{"compound": "(100)-oriented Ru2MgGe2 surface", "space_group": "I4/mmm, #139", "system": "t_film = 4.2 Å", "method": "r²SCAN+SOC", "remark": "doubtful: it includes the strain energy of another functional's geometry", "surface energy σ [J/m2]": 1.68}
{"compound": "rock-salt CrN", "space_group": "Fm-3m", "system": "Ti substituting for Cr, 1 in 16", "method": "PBEsol", "remark": "not the ground state; doubtful", "total spin magnetic moment of the cell [Bohr magnetons]": 29.06}
{"compound": "AlNiTi2", "space_group": "P4/mmm, #123", "system": "neutral hydrogen in an interstitial position, calculated in a cell of 32 atoms", "method": "r2SCAN", "greatest distance moved by any host atom [angstrom]": 0.055}
{"compound": "Sb4Te3", "space_group": "R-3m", "system": "V substituting for Sb (6-fold site), 1 in 16", "method": "PET-OMat-S (machine-learned potential)", "ΔE_sub [eV]": -0.34}
{"compound": "magnesium carbodiimide (MgCN2)", "space_group": "R-3m, #166", "system": "selenium substituting for magnesium, 12.5% Se-doped", "method": "HSE06", "calculated width of the largest electronic gap close to EF [eV]": 2.889, "calculated occupied-unoccupied gap [eV]": 2.889}
{"compound": "Rh4Co5", "space_group": "I4/mmm", "method": "BEEF-vdW", "density of states within about 0.4 eV of the Fermi energy [states/eV per atom]": 1.422, "electron spin polarization in an energy window around EF [%]": -27.41, "largest local spin magnetic moment μ_spin [Bohr magnetons]": 1.788}
{"compound": "In3AlScYTe6", "space_group": "C2, #5", "method": "r2SCAN", "volume per atom [Å^3/atom]": 31.5}
{"compound": "perovskite AlTi3C", "system": "scandium substituting for titanium, 1 in every 24 substituted", "method": "PBEsol", "density of states within about 0.4 eV of the Fermi energy [states/eV per atom]": 0.641}